Calculated properties

formula  system  method  remark  result
amorphous SiO2 surface with 4.1 fluorine atoms per square nanometer  etch step (*O)2SiF2 + HF(g) + H2O(g) → (*O)SiF3 + *OH + H2O(g) (HF breaking the Si-O back bond, with H2O as the proton's relay; once the site has reacted with 1 HF), at the Si that starts bonded to F at 1.56, F at 1.57, O at 1.60 and O at 1.60 Å, whose 1.60 Å bond breaks, 1.45 nm² cell  rev-vdW-DF2//r2SCAN+rVV10  r2SCAN+rVV10 missed its lab check on barriers; a barrierless path may exist; a higher saddle may lie on the way; one patch of a glass that a learned potential made; one site of one small amorphous model; the saddle covers only a later part of the step; the saddle covers only part of the step; the surface is metastable, as it has a lower form  reverse barrier from the adsorbed products 0.40 eV
Si(100) p(2×2) with buckled dimers and no adsorbates  reaction ZrCl4 → ZrCl3* + Cl* (dissociative adsorption), 1.18 nm² cell  RPBE//r2SCAN+rVV10  r2SCAN+rVV10 missed its lab check on barriers; a higher saddle may lie on the way; the saddle covers only a later part of the step; the saddle covers only part of the step  reverse activation energy 0.04 eV